Simulation summary

Calculations on Mg migration by the vacancy mechanism in MoSi2 (space group I4/mmm) (on Si's site, paired with a vacancy of Si) with r²SCAN (remark: not checked against measurements; activation energies built on it missed their lab check) yield a migration barrier within the (001) plane of 0.75 eV, an upper bound on the migration barrier for three-dimensional diffusion of 2.11 eV and a highest saddle-point energy for solute jumps, relative to the most stable solute–vacancy pair of 0.36 eV. With optB86b-vdW on r²SCAN geometries, we obtain for vacancy-assisted Ni migration in orthorhombic IrSi (space group Pnma, no. 62) (on Ir's site, paired with a vacancy of Ir, axes b < a < c) (remark: not checked against measurements; an upper bound; activation energies built on it missed their lab check) a migration energy along [010] of 2.72 eV, an upper-bound migration barrier for diffusion in the (100) plane of 2.75 eV, an upper bound on the migration barrier for three-dimensional diffusion of 2.85 eV and a highest saddle-point energy for solute jumps, relative to the most stable solute–vacancy pair of 2.36 eV.